First-principles data

ωB97M-V//ωB97X-D3(BJ) predicts that the gas-phase dissociation ReO(OH)⁻ → Re(OH)⁻ + O (remark: not checked against measurements) has a dissociation energy at 0 K of 7.52 eV.

ωB97M-V//ωB97X-D3(BJ) predicts that the gas-phase dissociation SiHMe⁻ → SiMe⁻ + H (remark: not checked against measurements) has a dissociation energy at 0 K of 3.16 eV.

ωB97M-V//ωB97X-D3(BJ) predicts that the gas-phase reaction Si2H3⁻ → SiHSiH + H⁻ (parent molecule: disilenyl radical) (remark: not checked against measurements) has a dissociation energy at 0 K of 3.35 eV.

ωB97M-V//ωB97X-D3(BJ) predicts that the gas-phase dissociation Si(nBu)F2⁻ → SiF2 + nBu⁻ (remark: not checked against measurements) has a dissociation energy at 0 K of 3.26 eV.